Calculated properties

MgCdS2 (space group R-3m) (at 8 GPa) was studied in r2SCAN, where its unit cell dimension a equals 3.669 angstrom, its cell parameter along the c axis equals 18.01 angstrom, its calculated density equals 4.764 g/cm³, its nearest-neighbor distance averaged over all atoms equals 2.571 angstrom, its smallest first-neighbour distance of cadmium equals 2.649 angstrom and its distance from cadmium to the furthest atom in its first coordination sphere equals 2.649 angstrom.
Within r2SCAN, Al3PAsSb (space group P3m1) (-4.5% biaxial strain in the (0001) plane) is found to have a unit cell dimension a of 3.897 angstrom, a cell parameter along the c axis of 10.28 angstrom, a calculated density of 3.792 g/cm³, a nearest-neighbor distance averaged over all atoms of 2.418 angstrom, a smallest first-neighbour distance of aluminum of 2.370 angstrom and a distance from aluminum to the furthest atom in its first coordination sphere of 2.648 angstrom.